At the r²SCAN+rVV10 level, As$_8$Se$_3$ in No. 166 shows an average net Bader charge per As atom of 0.16 e and an average net Bader charge per Se atom of -0.41 e.

According to r²SCAN+rVV10, Cl$_{12}$La$_7$Sn in No. 148 has an average net Bader charge per La atom of 1.57 e, an average net Bader charge per Sn atom of -1.73 e and an average net Bader charge per Cl atom of -0.77 e.

At the r2SCAN level, B2 AuZn in No. 221 shows an average net Bader charge per Au atom of -0.63 e and an average net Bader charge per Zn atom of 0.63 e.

According to r2SCAN, La$_3$PdPt$_3$ in No. 44 has an average net Bader charge per La atom of 1.56 e, an average net Bader charge per Pd atom of -0.78 e and an average net Bader charge per Pt atom of -1.31 e.

At the r2SCAN level, B$_2$Co$_2$Sc in No. 139 shows an average net Bader charge per Sc atom of 1.67 e, an average net Bader charge per Co atom of -0.23 e and an average net Bader charge per B atom of -0.60 e.

According to r2SCAN, Ag$_2$MgRh in No. 123 has an average net Bader charge per Mg atom of 1.59 e, an average net Bader charge per Rh atom of -0.88 e and an average net Bader charge per Ag atom of -0.36 e.

At the r²SCAN+rVV10 level, MoS$_4$Ta in No. 8 shows an average net Bader charge per Ta atom of 1.89 e, an average net Bader charge per Mo atom of 1.30 e and an average net Bader charge per S atom of -0.80 e.

At the r2SCAN level, LiO$_7$P$_2$Rh in No. 4 shows an average net Bader charge per Li atom of 0.92 e, an average net Bader charge per Rh atom of 1.56 e, an average net Bader charge per P atom of 3.88 e and an average net Bader charge per O atom of -1.46 e.

At the r2SCAN level, Co$_4$CuNiSe$_8$ in No. 216 shows an average net Bader charge per Cu atom of 0.44 e, an average net Bader charge per Ni atom of 0.38 e, an average net Bader charge per Co atom of 0.56 e and an average net Bader charge per Se atom of -0.38 e.

At the r2SCAN level, In$_5$Ir$_2$Zr$_4$ in No. 10 shows an average net Bader charge per Zr atom of 1.48 e, an average net Bader charge per Ir atom of -1.81 e and an average net Bader charge per In atom of -0.46 e.

At the r²SCAN+rVV10 level, BiSb$_5$Sr$_8$ in No. 82 shows an average net Bader charge per Sr atom of 1.37 e, an average net Bader charge per Bi atom of -1.71 e and an average net Bader charge per Sb atom of -1.85 e.

At the r2SCAN level, Sr3Mg2Sn9 in Immm shows an average net Bader charge per Sr atom of 1.37 e, an average net Bader charge per Mg atom of 1.44 e and an average net Bader charge per Sn atom of -0.78 e.